Simulation summary

## Si(001)-(2×1) slab with the remaining surface sites passivated by hydrogen, band of the antisymmetric Si-H stretch of SiH2 bonded to Cl and Ge (one mode per cell) at the reacting site after the step SiH2Cl2(g) → SiH2Cl* + Cl* (at the two atoms of one dimer (bare Si and bare Ge)), in-plane cell area of 2.4 nm²
rev-vdW-DF2 results
remark: the product may have lower forms
harmonic wavenumber: 2139 cm-1

## α-cristobalite SiO2(101) with 4.9 single silanols per nm², band of the symmetric C-H stretch of CH3 bonded to C (one mode per cell) at the reacting site after the step O-H* + Ru(EtCp)(dmpd) → O-Ru(EtCp)* + Hdmpd (dmpd = 2,4-dimethylpentadienyl), 1.6 nm² cell
rev-vdW-DF2 results
remark: such values missed their lab check in r2SCAN+rVV10; the product may have lower forms
harmonic wavenumber: 2944 cm-1

## baddeleyite-type hafnium dioxide, complex formed by a zirconium-on-hafnium substitution and an interstitial nitrogen atom, charge +3, C1 symmetry, local vibrational mode: the highest of 2
PBEsol at r²SCAN's lattice results
remark: its lab check passed, but had no case like this; the structure may be metastable in r2SCAN
harmonic wavenumber (96-site cell, one k-point): 1009 cm-1

## monoclinic zirconium oxide (P21/c, #14), complex formed by a carbon-on-oxygen substitution and a silicon-on-zirconium substitution, charge +4, at a 3-fold site of O, C1 symmetry, local vibrational mode: the highest of 3, mainly a stretch of O-C
HSE06 at r²SCAN's lattice results
remark: its lab check passed, but had no case like this
harmonic wavenumber: 1575 cm-1

## amorphous Al2O3 surface carrying 7.2 × 10¹⁴ OH/cm², band of the rock of CH3 bonded to Si (the higher in wavenumber of 2 such; 3 modes per cell) at the reacting site after the step O-H* + SiMe3(NMe2) → O-SiMe3* + HNMe2, in-plane cell area of 1.1 nm²
r²SCAN+rVV10 results
remark: such values missed their lab check in r2SCAN+rVV10; one small patch, and a learned potential made the glass; the product may have lower forms
harmonic wavenumber (intensity-weighted mean): 852 cm-1
harmonic wavenumber with D in place of H: 732 cm-1

## β-Si3N4(0001) (NH2: 6.0 nm⁻², NH: 6.0 nm⁻²), band of the Si-N stretch of NH2 bonded to Si (mixed with the motion of the slab's own bonds; 2 modes per cell) at the reacting site before the step N-H* + SiMe2(NMe2)2 → N-SiMe(NMe2)2* + CH4, in-plane cell area of 1.5 nm²
r²SCAN+rVV10 results
remark: such values missed their lab check in r2SCAN+rVV10
harmonic wavenumber (intensity-weighted mean): 837 cm-1
harmonic wavenumber with D in place of H: 795 cm-1

## amorphous Si2N2O with 1.7 NH2/nm², 3.4 OH/nm² and 3.4 NH/nm², band of the symmetric Si-N stretch of NH bonded to two Si (one mode per cell), in-plane cell area of 1.2 nm²
GGA-PBEsol results
remark: such values missed their lab check in r2SCAN+rVV10; one small patch, and a learned potential made the glass; less sure, as it couples to atoms that were held
harmonic wavenumber: 785 cm-1

## zinc blende Si0.5Ge0.5, complex formed by a phosphorus-on-germanium substitution and an interstitial hydrogen atom, an ordered alloy, charge 0, C3v symmetry, local vibrational mode: the highest of 4, mainly a stretch of Si-H
RPBE at r²SCAN's lattice results
harmonic wavenumber (64-site cell, one k-point): 1708 cm-1

## H/Si0.25Ge0.75(001)-(2×1) (covered except at the reacting site), band of the umbrella of SiH3 bonded to Si (2 modes per cell) at the reacting site after the step Si2H6(g) → SiH3* + SiH3* (at the two atoms of one dimer (bare Si and bare Si)), in-plane cell area of 2.5 nm²
rev-vdW-DF2 results
remark: the product may have lower forms
harmonic wavenumber (intensity-weighted mean): 827 cm-1

## 4H-silicon carbide (P63mc, #186), complex formed by a chlorine-on-carbon substitution and an interstitial oxygen atom, 4H polytype, charge -1, Cs symmetry, local vibrational mode: the only one found about its light atoms
RPBE at r²SCAN's lattice results
remark: further local modes may be missing
harmonic wavenumber: 1021 cm-1

## cubic aluminum arsenide, beryllium-on-aluminum substitution, charge -1, Td symmetry, local vibrational mode: the only one, 3-fold degenerate
HSE06 at r²SCAN's lattice results
harmonic wavenumber (64-site cell, one k-point): 471 cm-1

## diamond (carbon), complex formed by a native carbon interstitial and an interstitial hydrogen atom, charge +1, Cs symmetry, local vibrational mode: the 6th highest of 6 found about its light atoms, an asymmetric C-C-C stretch
r²SCAN results
harmonic wavenumber: 1426 cm-1
harmonic wavenumber (¹³C in place of ¹²C at the defect's C): 1410 cm-1
harmonic wavenumber (¹³C in place of ¹²C at a C 1.44 Å from the defect's C): 1406 cm-1

## gaseous RuO2H, name: hydridodioxoruthenium
ωB97X-D3(BJ) results
harmonic wavenumber (mode 1 of 6 in ascending order): 254 cm-1
harmonic wavenumber (mode 2 of 6 in ascending order): 304 cm-1
harmonic wavenumber (mode 3 of 6 in ascending order): 720 cm-1
harmonic wavenumber (mode 4 of 6 in ascending order): 1040 cm-1
harmonic wavenumber (mode 5 of 6 in ascending order): 1072 cm-1
harmonic wavenumber (mode 6 of 6 in ascending order): 2152 cm-1

## otherwise H-covered Ge(110), band of the Ge-P stretch of PH2 bonded to Ge (mixed with the motion of the slab's own bonds; one mode per cell) at the reacting site after the step PH3(g) → PH2* + H* (at two bonded surface atoms (bare Ge and bare Ge)), 1.4 nm² cell
rev-vdW-DF2 results
remark: the product may have lower forms
harmonic wavenumber: 321 cm-1

## gaseous XeF2⁻, doublet, anion of: xenon difluoride
ωB97X-D3(BJ) results
harmonic wavenumber (mode 1 of 4 in ascending order): 74 cm-1
harmonic wavenumber (mode 2 of 4 in ascending order): 76 cm-1
harmonic wavenumber (mode 3 of 4 in ascending order): 265 cm-1
harmonic wavenumber (mode 4 of 4 in ascending order): 267 cm-1

## hydroxylated bixbyite In2O3(111), with 3.4 bridging OH per nm², band of the Si-O stretch of O bonded to two In and Si (one mode per cell) at the reacting site after the step O-H* + SiMe3(NMe2) → O-SiMe3* + HNMe2, 1.8 nm² cell
GGA-PBEsol results
remark: such values missed their lab check in r2SCAN+rVV10; the product may have lower forms
harmonic wavenumber: 897 cm-1

## gaseous CrOBr2⁺, doublet, cation of: dibromooxochromium
ωB97X-D3(BJ) results
harmonic wavenumber (mode 1 of 6 in ascending order): 54 cm-1
harmonic wavenumber (mode 2 of 6 in ascending order): 122 cm-1
harmonic wavenumber (mode 3 of 6 in ascending order): 231 cm-1
harmonic wavenumber (mode 4 of 6 in ascending order): 301 cm-1
harmonic wavenumber (mode 5 of 6 in ascending order): 453 cm-1
harmonic wavenumber (mode 6 of 6 in ascending order): 1190 cm-1

## gaseous GaF2Br⁺, doublet, cation of: bromodifluorogallium
ωB97X-D3(BJ) results
harmonic wavenumber (mode 1 of 6 in ascending order): 75 cm-1
harmonic wavenumber (mode 2 of 6 in ascending order): 156 cm-1
harmonic wavenumber (mode 3 of 6 in ascending order): 164 cm-1
harmonic wavenumber (mode 4 of 6 in ascending order): 223 cm-1
harmonic wavenumber (mode 5 of 6 in ascending order): 714 cm-1
harmonic wavenumber (mode 6 of 6 in ascending order): 855 cm-1